PBEsol predicts that a V_{Sr}^× center (site 2 of 2) in orthorhombic Sr4MgZnN4 (space group Cmmm, orthorhombic) (30 atoms/cell) (remark: doubtful: the moment doesn't fit the electron count, so bands are partly filled on this k-mesh) has a net spin moment of the cell of 1.122 μB and a largest spin moment on one atom of 0.166 μB.
PBEsol gives an As_{Si} center (4-fold site) in tetragonal ZrCuSi2 (space group P4/nmm, tetragonal) (substitution level 1/16) a lattice constant a of 3.674 Å, a lattice constant c of 9.000 Å, a mean distance from the doped site to its 4 nearest neighbours of 2.461 Å and a change in volume per atom of 0.359 %.
MACE-MPA-0 (machine-learned potential) predicts that monoclinic Cd2Mg6Hg2S8TeSe (space group Pm, monoclinic) has a bulk modulus of 48 GPa.
r2SCAN predicts that Al substituting for Si (site 2 of 6) in SnGeSi3 (space group R3m) (1 in 18) has a lattice constant a of 4.040 Å, a lattice constant c of 49.88 Å, a mean distance from the doped site to its 4 nearest neighbours of 2.480 Å and a change in volume per atom of 0.560 %.